According to r2SCAN+rVV10, the reaction O-H* + Mo(MeCp)(CO)2(NO) → O-Mo(CO)2(NO)* + MeCpH (Mo(MeCp)(CO)2(NO) = dicarbonyl(methylcyclopentadienyl)(nitrosyl)molybdenum) at a full inhibitor layer of acetylacetone (enol) (bound by Hacac + OH* → C5H7O2* + H2O; 3.6 per nm²) on a-Al2O3 with an OH site density of 7.2 sites/nm² (1.11 nm² cell) (remark: not checked against measurements; a surface atom is drawn up, over an unknown barrier; an unconfirmed saddle; one patch of a glass that a learned potential made; the slab has a lower form) has an apparent barrier (transition state vs. separated reactants) of 2.22 eV, an activation barrier from the adsorbed state of 2.86 eV and a change in transition-state energy on inhibition, inhibited minus uninhibited, most favourable site on each surface of 2.04 eV.
According to rev-vdW-DF2//r2SCAN+rVV10, the reaction Ru(EtCp)2 → C14H17Ru* + H* (by C-H scission; Ru(EtCp)2 = bis(ethylcyclopentadienyl)ruthenium) at a full inhibitor layer of diethyl sulfide (bound by Et2S → C4H9S* + ½ H2; 2.7 per nm²), less one molecule per cell, on bare (111) face of copper (1.48 nm² cell) (remark: not checked against measurements; the inhibitors move aside, over an unknown barrier) has an apparent barrier (transition state vs. separated reactants) of 0.70 eV, an activation barrier from the adsorbed state of 1.55 eV, a change in transition-state energy on inhibition, inhibited minus uninhibited, most favourable site on each surface of 0.36 eV and an E(adsorbed products) − E(separated reactants) of -0.15 eV.
According to RPBE//r2SCAN+rVV10, the etch step I(g) → I (on the site's own Ge), with the surface's Ge-I parted (the first reaction of I• near the Ge-Si back bond of (*Si)GeI3) on Si(111), with one H on each top Si atom (1.15 nm² cell) (remark: r2SCAN+rVV10 missed its lab check on barriers; a barrierless path may exist; another bond may react more easily; semilocal DFT tends to lower or remove radicals' barriers; without the halogen atom's spin-orbit coupling) has an energy of the transition state relative to the isolated reactants of 0.57 eV.
According to rev-vdW-DF2//r2SCAN+rVV10, the reaction O-H* + Hf(OtBu)4 → O-Hf(OtBu)3* + tBuOH (Hf(OtBu)4 = tetrakis(tert-butoxo)hafnium) at a full inhibitor layer of trimethoxy(propyl)silane (bound by Si(nPr)(OMe)3 + H* → SiC5H13O2* + CH4O; 2.8 per nm²), less one molecule per cell, on a-SiO2 with an OH site density of 4.1 sites/nm² (1.45 nm² cell) (remark: not checked against measurements; one patch of a glass that a learned potential made; the slab has a lower form) has an apparent barrier (transition state vs. separated reactants) of 1.03 eV, an E(adsorbed products) − E(separated reactants) of 0.81 eV and a reaction energy from the separated reactants to the separated products of 0.80 eV.
At the PBE0-D3(BJ) on r2SCAN+rVV10 geometries level, the reaction Si-N + H2O → Si-OH + H-N of one molecule with one Si-N bond in amorphous SiBCN (hydrogen content 8 at.%, cell composition Si28B24N54C8H10) (at one 1.74 Å bond picked as typical, with the attacked Si bonded to 4 N, and the leaving N to 1 B and 2 Si at angles of 116° and 121° to the bond) (remark: barely checked against measurements; the glass is a bond-switching model; other bonds change too; this glass's gap and easiest reactions may be those of defects; probably about 0.2 eV too low, to judge by coupled cluster on molecules; the attacked bond doesn't fully break) shows a transition state energy ETS (referenced to the free gas and pristine glass) of 1.25 eV and an energy barrier relative to the most stable pre-reaction complex at the bond of 1.18 eV.
At the r2SCAN+rVV10 level, the reaction Mo(PhEt)2 → Mo(PhEt)* + PhEt* (Mo(PhEt)2 = bis(ethylbenzene)molybdenum) at a full inhibitor layer of butanethiol (bound by BuSH → C4H9S* + ½ H2; 5.6 per nm²), less one molecule per cell, on bare TiN(100) (1.78 nm² cell) (remark: not checked against measurements; a structure isn't fully relaxed; from a constrained structure, not a true saddle; the inhibitors move aside, over an unknown barrier; the reference layer relaxed to a lower form) shows an apparent barrier (transition state vs. separated reactants) of 7.75 eV and a change in transition-state energy on inhibition, inhibited minus uninhibited, most favourable site on each surface of 7.78 eV.
At the optB88-vdW//r2SCAN+rVV10 level, the reaction O-H* + MoCl5 → O-MoCl4* + HCl at a full inhibitor layer of 3-hexyne (bound by hexyne + H* → C6H11*; 2.7 per nm²) on a-TiO2 with an OH site density of 4.1 sites/nm² (1.46 nm² cell) (remark: not checked against measurements; from a constrained structure, not a true saddle; one patch of a glass that a learned potential made) shows an apparent barrier (transition state vs. separated reactants) of -0.20 eV, an activation barrier from the adsorbed state of 0.81 eV and a change in transition-state energy on inhibition, inhibited minus uninhibited, most favourable site on each surface of 0.70 eV.
At the r2SCAN+rVV10 level, the reaction RuCp2 → C10H9Ru* + H* (by C-H scission; RuCp2 = bis(cyclopentadienyl)ruthenium) on bare (111) face of platinum (1.07 nm² cell) (remark: this method missed its lab check on barriers; a higher saddle may lie on the way; its electronic state is in doubt) shows an apparent barrier (transition state vs. separated reactants) of -1.48 eV.
At the r2SCAN+rVV10 level, the reaction O-H* + Ru(EtCp)2 → O-Ru(EtCp)* + EtCpH (Ru(EtCp)2 = bis(ethylcyclopentadienyl)ruthenium) at a full inhibitor layer of butylphosphonic acid (bound by BuPO3H2 + OH* → PC4H10O3* + H2O; 3.3 per nm²), less one molecule per cell, on a-HfO2 with an OH site density of 6.7 sites/nm² (1.19 nm² cell) (remark: not checked against measurements; an unconfirmed saddle; one patch of a glass that a learned potential made) shows an apparent barrier (transition state vs. separated reactants) of 0.69 eV, an activation barrier from the adsorbed state of 1.99 eV and a change in transition-state energy on inhibition, inhibited minus uninhibited, most favourable site on each surface of 0.02 eV.
According to r2SCAN+rVV10, the reaction HfCp(NMe2)3 → C11H22HfN3* + H* (by C-H scission; HfCp(NMe2)3 = (cyclopentadienyl)tris(dimethylamido)hafnium) at a full inhibitor layer of trichloro(propyl)silane (bound by Si(nPr)Cl3 → SiC3H7* + 3 Cl*; 1.3 per nm²) on bare (110) face of tungsten (1.48 nm² cell) (remark: not checked against measurements; the inhibitors move aside, over an unknown barrier) has an apparent barrier (transition state vs. separated reactants) of -0.45 eV, an activation barrier from the adsorbed state of 0.56 eV, a change in transition-state energy on inhibition, inhibited minus uninhibited, most favourable site on each surface of 2.76 eV and an E(adsorbed products) − E(separated reactants) of -1.57 eV.
According to r2SCAN+rVV10, the reaction HfCp2Me2 → Hf(C5H5)2Me* + Me* (with further changes of bonds; HfCp2Me2 = bis(cyclopentadienyl)dimethylhafnium) on bare C54 TiSi2(001) surface (1.57 nm² cell) (remark: this method missed its lab check on barriers; a lower path may exist; the slab has a lower form) has an apparent barrier (transition state vs. separated reactants) of -0.72 eV.
According to optB88-vdW//r2SCAN+rVV10, the reaction [C5HF6O2]* + HfCp(NMe2)3 → NMe2* + [C5HF6O2]Hf(C5H5)(NMe2)2 (HfCp(NMe2)3 = (cyclopentadienyl)tris(dimethylamido)hafnium) at a full inhibitor layer of hexafluoroacetylacetone (enol) (bound by Hhfac + NH2* → C5HO2F6* + NH3; 1.7 per nm²), less one molecule per cell, on a-Si3N4 slab terminated by NH2 (4.3 nm⁻²) and NH (4.3 nm⁻²) (1.16 nm² cell) (remark: not checked against measurements; a higher saddle may lie on the way; from a constrained structure, not a true saddle; its edge-sharing tetrahedra may be unusually reactive; one patch of a glass that a learned potential made; other bonds change too; the slab has a lower form) has an apparent barrier (transition state vs. separated reactants) of 1.10 eV and an activation barrier from the adsorbed state of 2.49 eV.